First-principles data

1. Mo2IrAg2Pt3 (space group Pmm2, #25), ε_[001] = -2%, uniaxial: r2SCAN meta-GGA average volume per atom 15 Å3/atom
2. Ag2InBS4 (space group I-4, #82): r2SCAN meta-GGA average volume per atom 20 Å3/atom
3. Ti2MoN3 (space group Immm, #71), under an applied pressure of 12 GPa: r2SCAN meta-GGA average volume per atom 9 Å3/atom
4. Pb2MgZnSe4 (space group Pm, #6): PET-OMat-S (machine-learned potential) average volume per atom 32 Å3/atom